Computed values

r2SCAN run on ilmenite NiO3Ti (#148) finished: binding energy per atom relative to free atoms = 6.05 eV per atom
r2SCAN+rVV10 run on BO2Rb (#167) finished: binding energy per atom relative to free atoms = 5.68 eV per atom
RPA run on tetragonal F2Zn, r2SCAN-optimized structure finished: binding energy per atom relative to free atoms = 3.42 eV per atom [observed: cohesive energy = 3.63 eV per atom (heats of formation)]
RPA run on H3O4P (#14), after r2SCAN+rVV10 structural relaxation finished: binding energy per atom relative to free atoms = 4.09 eV per atom [observed: cohesive energy = 3243.3 kJ/mol (298 K)]
r2SCAN run on Au2Y (#139) finished: binding energy per atom relative to free atoms = 4.57 eV per atom
RPA run on bismuthinite (Bi2S3) (#62), after r2SCAN+rVV10 structural relaxation finished: binding energy per atom relative to free atoms = 3.08 eV per atom [observed: cohesive energy = 1393.7 kJ/mol (298 K, standard enthalpy of atomisation)]
r2SCAN run on ThO2 (Fm-3m) finished: binding energy per atom relative to free atoms = 8.05 eV per atom [observed: cohesive energy = 7.95 eV per atom (cubic, atomization enthalpy at 298 K, thermochemical cycle)]
r2SCAN+rVV10 run on A15 Cr3Ir finished: binding energy per atom relative to free atoms = 4.74 eV per atom
r2SCAN run on tetragonal AuCl3Cs perovskite finished: binding energy per atom relative to free atoms = 2.87 eV per atom
r2SCAN run on AgK2S4V (#70) finished: binding energy per atom relative to free atoms = 3.75 eV per atom
r2SCAN+rVV10 run on Na2O3Si (#36) finished: binding energy per atom relative to free atoms = 5.19 eV per atom
r2SCAN run on CdI2-type Cl2Ti (#164) finished: binding energy per atom relative to free atoms = 4.21 eV per atom